Computed values

Ag2Pd(SO4)2 in P-1, no. 2; DFT-r2SCAN; electric field gradient V_zz at Ag: 4.01 ×10²¹ V/m²; electric field gradient asymmetry η at the silver nucleus: 0.71; electric field gradient V_zz at S: -2.80 ×10²¹ V/m²; electric field gradient asymmetry η at the sulfur nucleus: 0.72; modulus of the sulfur nuclear quadrupole coupling e²Qq/h: 4.70 MHz; maximum sulfur nuclear quadrupole resonance (NQR) frequency: 2.55 MHz
ScHfFe2 in P4/mmm, no. 123; DFT-r2SCAN; Sc 3d projected DOS at the Fermi level (states/eV per Sc atom): 0.41; Hf 5d projected DOS at the Fermi level (states/eV per Hf atom): 0.37; Fe 3d projected DOS at the Fermi level (states/eV per Fe atom): 0.91
MgCd7Te8 in F-43m, no. 216; r2SCAN + SOC; spin-orbit-induced spin splitting in the valence band: 0.00 meV; conduction band spin-splitting energy: 0.00 meV
CeNBr in P4/nmm; r2SCAN+rVV10; formation enthalpy: -1.99 eV/atom
Mn3Pd4Sn in I4/mmm; DFT-r2SCAN; magnetization: 0.43 T; spin polarisation P(E_F): -12 %
V3Fe2Pt3 in Immm, no. 71; DFT-r2SCAN; V 3d orbital occupancy per atom: 3.9; mean energy of the filled vanadium 3d states measured from the Fermi level: -1.90 eV; Fe 3d orbital occupancy per atom: 6.6; mean energy of the filled iron 3d states measured from the Fermi level: -3.11 eV; Pt 5d orbital occupancy per atom: 8.9; mean energy of the filled platinum 5d states measured from the Fermi level: -4.06 eV
LaMg2InGe in I4mm; DFT-r2SCAN; interband imaginary permittivity ε″ at 3 eV: 14; interband imaginary permittivity ε″ at 5 eV: 7.9
Ba2LuWO6 in R-3m, no. 166; r2SCAN+U; electron effective mass in the ab plane: 0.97 m0; electron effective mass m_e* along the c direction: 0.89 m0
Ca2IrBiN in P4/mmm, no. 123; DFT-r2SCAN; N 2p orbital occupancy per atom: 4.2; mean energy of the filled nitrogen 2p states measured from the Fermi level: -5.10 eV
Ti2Ta4V in P-1, no. 2; DFT-r2SCAN; electric field gradient V_zz at Ti: -0.99 ×10²¹ V/m²; electric field gradient asymmetry η at the titanium nucleus: 0.73; modulus of the titanium nuclear quadrupole coupling e²Qq/h: 5.93 MHz; maximum titanium nuclear quadrupole resonance (NQR) frequency: 1.20 MHz; electric field gradient V_zz at V: 1.61 ×10²¹ V/m²; electric field gradient asymmetry η at the vanadium nucleus: 0.60
Ni5Pd in Cmmm; DFT-r2SCAN; NN Ni–Ni separation: 2.44 angstrom; d_NN(Ni–Pd): 2.52 angstrom
Na3Y2PuSe6 in C2/m, no. 12; r2SCAN+rVV10; absolute local spin moment on Pu including SOC: 4.64 μ_B
Eu2Te4O11 in C2/c; DFT-HSE06; calculated direct gap E_g^dir: 2.62 eV
TaCuGe2 in P4/nmm, no. 129; DFT-r2SCAN; σ_abs/V for a small spherical nanoparticle in water at λ = 400–700 nm: 10 μm²/μm³; σ_abs/V for a small spherical nanoparticle in water at λ = 700–1350 nm: 3.2 μm²/μm³
Au2CuGa in P4/mmm, no. 123; DFT-r2SCAN; average QTAIM charge of Au: -0.53 e; average QTAIM charge of Cu: 0.37 e; average QTAIM charge of Ga: 0.70 e
BaPd5Sb2 in Immm, no. 71; DFT-r2SCAN; modulus of the antimony nuclear quadrupole coupling e²Qq/h: 245 MHz; maximum antimony nuclear quadrupole resonance (NQR) frequency: 66.6 MHz
Na2PaUSe4 in P2/m, no. 10; DFT-HSE06; calculated electronic band gap: 0.00 eV
cubic TiP2O7 in Pa-3, no. 205; DFT-r2SCAN; Ti 3d orbital occupancy per atom: 1.9; VBM-referenced center of mass of the occupied Ti 3d partial DOS: -4.01 eV; P 3p orbital occupancy per atom: 1.0; VBM-referenced center of mass of the occupied P 3p partial DOS: -5.38 eV; O 2p orbital occupancy per atom: 5.0; VBM-referenced center of mass of the occupied O 2p partial DOS: -2.89 eV
Fe(NO3)3·5H2O in P-1, no. 2; DFT-HSE06; maximum absolute local magnetic moment on Fe (atomic-sphere integration): 4.12 μ_B
B19 TiPt in Pmma; DFT-r2SCAN; Ti 3d projected DOS at the Fermi level (states/eV per Ti atom): 1.09; Pt 5d projected DOS at the Fermi level (states/eV per Pt atom): 0.20
CoPt14Zn in Amm2, no. 38; DFT-r2SCAN; d_NN(Co–Pt): 2.70 angstrom; d_NN(Pt–Zn): 2.70 angstrom; NN Pt–Pt separation: 2.73 angstrom
ScCuZn4 in Pmma; DFT-r2SCAN; formation enthalpy: -0.23 eV/atom
SrPd9Ga2 in I4_1/amd, no. 141; DFT-r2SCAN; unscreened Drude plasma energy: 3.97 eV; lowest of the three principal unscreened plasma energies: 3.60 eV; localised surface plasmon Q factor (−ε_1/ε_2) for 633 nm light: 0.12; solar absorptance at zero transmittance: 40 %; luminous transmittance of a 10 nm thick film: 25 %; width of the hyperbolic region: 0.00 eV
YAgZn2 in Cmcm, no. 63; DFT-r2SCAN; calculated electronic band gap: 0.00 eV
Sr3Mg2In in P-3m1; DFT-r2SCAN; interband imaginary permittivity ε″ at 3 eV: 5.2; interband imaginary permittivity ε″ at 5 eV: 1.7
Y4ScSe4 in I4/m, no. 87; DFT-HSE06; calculated electronic band gap: 0.00 eV
CaPbSe2 in P4/mmm; r2SCAN+rVV10 shifted to the HSE06 gap; calculated onset energy in excess of the band gap E_g: 0.25 eV; direct optical absorption onset E_onset at 10 μm⁻¹: 1.99 eV; α_dir(589 nm): 13 per μm; photovoltaic efficiency limit of a 0.5 μm film from direct optical transitions: 26.4 %
LiMnAlH6 in P2_1/c, no. 14; DFT-r2SCAN; magnetic moment: 0.00 μ_B/atom
MnGe in P6_3/mmc, no. 194; r2SCAN + SOC; net spin magnetization: 1.09 T; vs measured: MnGe (B20, P213): saturation moment per atom = 0.95 μB (in a saturating field, 5 K, approximate; field-induced technical saturation above about 13 T, helimagnet, magnetization curves)
Ti4Ga2AlGe5 in I-4m2, no. 119; DFT-r2SCAN; CIELAB lightness L*: 78; a* (CIELAB colour): -2; CIELAB yellow-blue coordinate b*: 4; metric chroma C*_ab: 4
LaMgMnSi2 in I-4m2, no. 119; DFT-r2SCAN; mean La Bader volume: 22.7 Å^3; mean Mg Bader volume: 5.9 Å^3; mean Mn Bader volume: 16.9 Å^3; mean Si Bader volume: 27.1 Å^3
C4H16Br3CeO4 in P-1, no. 2; r2SCAN+rVV10; compression modulus: 14 GPa